- Cs2NaAu3(CN)6 in P63/mmc: DFT-r2SCAN phonon cut-off frequency ν_max 2225 cm⁻¹, mean phonon frequency 433 cm⁻¹, Debye temperature ΘD based on the mean phonon frequency ⟨ω⟩ 831 K, largest gap in the phonon spectrum 1718 cm⁻¹, ZPE 80.5 meV per atom, heat capacity per unit mass at constant volume and 298 K 0.341 J/(g K)
- Sr2FeNbO6 in P21/c: r²SCAN+U and HSE06 highest polar longitudinal optical phonon frequency 761 cm⁻¹
- La2CuAlS5 in Cmc21: r²SCAN + spin-orbit coupling undoped thermopower at 900 K with ∇T along a -295 μV K⁻¹, undoped thermopower at 900 K with ∇T along b 298 μV K⁻¹, intrinsic c-axis thermopower at 900 K -685 μV K⁻¹
- Ca2MgWN4 in Pmn21: DFT-r2SCAN (remark: without LO-TO splitting) maximum zone-center phonon frequency (no LO-TO splitting) 913 cm⁻¹